DFT results

Task: estimate the HSE06 on r2SCAN geometries result for an O atom (neighbours Ga at 1.85 Å (which has 4 O), Ga at 1.85 Å (4 O), In at 2.26 Å (5 O); 2.37 Å from the defect) at an O vacancy (charge +2; the missing O was bonded to 2 Ga and 1 Zn; nearest metals Ga at 2.1 Å, Ga at 2.7 Å, Zn at 2.7 Å, Ga at 3.4 Å and Zn at 3.9 Å) in a-InGaZnO4 (cooling rate 270 K/ps) (remark: such values missed their lab check; a learned potential made the glass).
Answer: quadrupole coupling C_Q of ¹⁷O 5.98 MHz and field-gradient asymmetry η 0.43